First-principles data

Pd4Si (palladium silicide) (#65)
functional: r²SCAN
avg. Bader vol. (Pd): 16.6 Å3
avg. Bader vol. (Si): 9.4 Å3

SrTaO3 (strontium tantalum oxide) (#74)
functional: r²SCAN
avg. Bader vol. (Sr): 16.4 Å3
avg. Bader vol. (Ta): 9.9 Å3
avg. Bader vol. (O): 13.0 Å3

Ba-Sr compound Ba8Sr (#63)
functional: r²SCAN
avg. Bader vol. (Ba): 61.0 Å3
avg. Bader vol. (Sr): 82.0 Å3

ZnPdF4 (zinc palladium fluoride) (#15)
functional: r²SCAN
avg. Bader vol. (Zn): 8.8 Å3
avg. Bader vol. (Pd): 14.8 Å3
avg. Bader vol. (F): 12.6 Å3

indium trifluoride (#204)
functional: r²SCAN
avg. Bader vol. (In): 11.1 Å3
avg. Bader vol. (F): 16.4 Å3

C9H8BrIOSe (P21)
functional: r²SCAN+rVV10
avg. Bader vol. (C): 11.0 Å3
avg. Bader vol. (H): 5.7 Å3
avg. Bader vol. (O): 16.1 Å3
avg. Bader vol. (Se): 27.5 Å3
avg. Bader vol. (I): 45.2 Å3
avg. Bader vol. (Br): 35.7 Å3

N1 P1 Sc3 (#63)
functional: r²SCAN
avg. Bader vol. (Sc): 11.5 Å3
avg. Bader vol. (P): 27.8 Å3
avg. Bader vol. (N): 15.0 Å3

La2Rh4Sn3Ge (lanthanum rhodium tin germanide) (#115)
functional: r²SCAN
avg. Bader vol. (La): 22.2 Å3
avg. Bader vol. (Rh): 21.9 Å3
avg. Bader vol. (Sn): 20.4 Å3
avg. Bader vol. (Ge): 18.2 Å3

B2 S4 Sr1 (#14)
functional: r²SCAN
avg. Bader vol. (Sr): 19.4 Å3
avg. Bader vol. (B): 3.6 Å3
avg. Bader vol. (S): 26.6 Å3

C24H30N6O6S4 (P-1)
functional: r²SCAN+rVV10
avg. Bader vol. (C): 10.6 Å3
avg. Bader vol. (H): 5.0 Å3
avg. Bader vol. (O): 16.8 Å3
avg. Bader vol. (N): 16.6 Å3
avg. Bader vol. (S): 15.4 Å3

LaBrCl2 (P21/m)
functional: r²SCAN+rVV10
avg. Bader vol. (La): 19.9 Å3
avg. Bader vol. (Br): 34.0 Å3
avg. Bader vol. (Cl): 27.1 Å3

CaLaNS (R3m)
functional: r²SCAN
avg. Bader vol. (Ca): 13.2 Å3
avg. Bader vol. (La): 20.5 Å3
avg. Bader vol. (N): 19.9 Å3
avg. Bader vol. (S): 29.4 Å3

RuTa2O7F (Cmmm)
functional: r²SCAN
avg. Bader vol. (Ru): 10.1 Å3
avg. Bader vol. (Ta): 8.6 Å3
avg. Bader vol. (O): 12.8 Å3
avg. Bader vol. (F): 12.2 Å3

Zr-Ni-Ga compound Zr3Ni8Ga (#160)
functional: r²SCAN
avg. Bader vol. (Zr): 13.4 Å3
avg. Bader vol. (Ni): 13.0 Å3
avg. Bader vol. (Ga): 15.0 Å3

Sc-Zr-Fe-Ir compound ScZrFeIr (#216)
functional: r²SCAN
avg. Bader vol. (Sc): 10.0 Å3
avg. Bader vol. (Zr): 13.4 Å3
avg. Bader vol. (Fe): 16.8 Å3
avg. Bader vol. (Ir): 26.1 Å3

Ca2Ni4ZnAs3 (calcium nickel zinc arsenide) (#115)
functional: r²SCAN
avg. Bader vol. (Ca): 12.8 Å3
avg. Bader vol. (Ni): 14.2 Å3
avg. Bader vol. (Zn): 14.4 Å3
avg. Bader vol. (As): 20.6 Å3

Sr3SbBO3 (P63/mmc)
functional: r²SCAN
avg. Bader vol. (Sr): 19.2 Å3
avg. Bader vol. (Sb): 61.2 Å3
avg. Bader vol. (B): 1.8 Å3
avg. Bader vol. (O): 16.2 Å3

C9H13CuIN9S3 (P-1)
functional: r²SCAN+rVV10
avg. Bader vol. (Cu): 14.1 Å3
avg. Bader vol. (C): 8.4 Å3
avg. Bader vol. (N): 12.5 Å3
avg. Bader vol. (H): 5.9 Å3
avg. Bader vol. (S): 25.8 Å3
avg. Bader vol. (I): 56.1 Å3

Sr-Mg-Pd-Al compound SrMgPd2Al (#119)
functional: r²SCAN
avg. Bader vol. (Sr): 19.2 Å3
avg. Bader vol. (Mg): 6.6 Å3
avg. Bader vol. (Pd): 33.1 Å3
avg. Bader vol. (Al): 12.9 Å3

Zr-Zn-In compound Zr3ZnIn (#11)
functional: r²SCAN
avg. Bader vol. (Zr): 19.1 Å3
avg. Bader vol. (Zn): 20.7 Å3
avg. Bader vol. (In): 26.8 Å3

Ru-Pd-Pt compound RuPdPt6 (#123)
functional: r²SCAN
avg. Bader vol. (Ru): 13.0 Å3
avg. Bader vol. (Pd): 13.7 Å3
avg. Bader vol. (Pt): 15.7 Å3

TaRhCu (Ama2)
functional: r²SCAN
avg. Bader vol. (Ta): 13.4 Å3
avg. Bader vol. (Rh): 17.4 Å3
avg. Bader vol. (Cu): 12.8 Å3

V2MoAl (P4/mmm)
functional: r²SCAN
avg. Bader vol. (V): 12.4 Å3
avg. Bader vol. (Mo): 18.7 Å3
avg. Bader vol. (Al): 14.7 Å3

Pd5AgSi (palladium silver silicide) (#123)
functional: r²SCAN
avg. Bader vol. (Pd): 16.6 Å3
avg. Bader vol. (Ag): 15.4 Å3
avg. Bader vol. (Si): 9.4 Å3

NiCuAs (nickel copper arsenide) (#129)
functional: r²SCAN
avg. Bader vol. (Ni): 10.5 Å3
avg. Bader vol. (Cu): 11.9 Å3
avg. Bader vol. (As): 17.4 Å3

Y2Ni5Ge3 (yttrium nickel germanide) (#36)
functional: r²SCAN
avg. Bader vol. (Y): 15.0 Å3
avg. Bader vol. (Ni): 13.9 Å3
avg. Bader vol. (Ge): 17.7 Å3

GeV2I6 (C2/m)
functional: r²SCAN+U+rVV10
avg. Bader vol. (Ge): 18.8 Å3
avg. Bader vol. (V): 13.5 Å3
avg. Bader vol. (I): 42.9 Å3

F5 O1 Sn2 (#12)
functional: r²SCAN
avg. Bader vol. (Sn): 11.9 Å3
avg. Bader vol. (O): 14.0 Å3
avg. Bader vol. (F): 15.2 Å3

C13H3BBr6F2N2S (P-1)
functional: r²SCAN+rVV10
avg. Bader vol. (C): 9.7 Å3
avg. Bader vol. (H): 6.2 Å3
avg. Bader vol. (B): 1.2 Å3
avg. Bader vol. (N): 11.9 Å3
avg. Bader vol. (S): 24.8 Å3
avg. Bader vol. (Br): 35.7 Å3

olivine-type Ca2GeS4
functional: r²SCAN+rVV10
avg. Bader vol. (Ca): 13.7 Å3
avg. Bader vol. (Ge): 13.0 Å3
avg. Bader vol. (S): 33.6 Å3

LiPuZrSe4 (lithium plutonium zirconium selenide) (#74)
functional: r²SCAN+rVV10
avg. Bader vol. (Li): 4.2 Å3
avg. Bader vol. (Pu): 21.2 Å3
avg. Bader vol. (Zr): 13.6 Å3
avg. Bader vol. (Se): 37.0 Å3

Ge19P4Br4 clathrate
functional: r²SCAN
avg. Bader vol. (Ge): 19.0 Å3
avg. Bader vol. (P): 21.7 Å3
avg. Bader vol. (Br): 31.2 Å3